Simulation summary

ordered Ba$_{0.25}$Sr$_{0.75}$O (Pm-3m), O-site Br (next to 2 Ba and 4 Sr), 1 in 16 by DFT (r2SCAN) (remark: doubtful: the moment doesn't fit the electron count, so bands are partly filled on this k-mesh) → net spin magnetic moment per cell 0.689 μB, maximum atom-resolved spin moment 0.016 μB
MgLa$_{14}$Bi (P4/mmm), neutral La vacancy (site 5 of 5), 32-atom cell, from the pure elements by mBEEF (remark: doubtful: it includes the strain energy of another functional's geometry) → defect formation energy 1.09 eV
Sr$_3$Co$_2$O$_4$Cl$_2$ (101) (I4/mmm), 11.4 Å film by DFT (r2SCAN) → mean nearest-neighbour (NN) spacing 2.277 Å, slab thickness between the outermost nuclei 11.26 Å, minimum interatomic distance 1.856 Å
HfZr$_5$B$_3$N$_2$ (Cm) by DFT (PBEsol) → calculated band gap 0.00 eV
MnFe2Ni2 (R-3m), (0001) surface, 12.0 Å film by DFT (r2SCAN) → calculated band gap 0.00 eV
NiAs-type MgTe, Te-site Sn, 1 in 36 by PET-OMat-S (machine-learned potential) → energy of substitution 3.09 eV
A15 Fe (001), 11.6 Å film by r²SCAN+rVV10 → net spin moment 2.75 μ_B/atom
ordered Sn$_{0.25}$Ge$_{0.75}$Te (Pm), neutral Te on the Ge site (site 2 of 3), 32-atom cell, from the pure elements by r²SCAN+SOC (remark: doubtful: it includes the strain energy of another functional's geometry) → defect formation energy 1.00 eV